First-principles data

According to r2SCAN+rVV10, a Ga atom (in C4H10Ga; bonded to 2 C, and to Cl of the surface) of reacted GaEt3 (split into C4H10ClGa (with Cl from the slab, with no bond to the surface) and C2H5 (on Si)) on Si(100)-(2×1):Cl with Cl–Si–Si–Cl dimers (at a coverage of 0.85/nm²) (remark: other products may be lower) has a bond length Ga-C of 1.96 Å, a bond length Ga-Cl (to the surface) of 2.18 Å and a height above the adsorbate-free surface's top heavy atom of 2.8 Å.
At the r2SCAN+rVV10 level, a Ga atom (bonded to 3 C, and to O of the surface) of intact adsorbed GaMe3 on (111) face of TiN with a full O adlayer, one-third H-capped, occupying the positions of the missing next N layer (at a coverage of 1.08/nm²) (remark: an idealized termination) shows a bond length Ga-C of 1.99 Å, a bond length Ga-O (to the surface) of 2.12 Å and a height above the adsorbate-free surface's top heavy atom of 2.1 Å.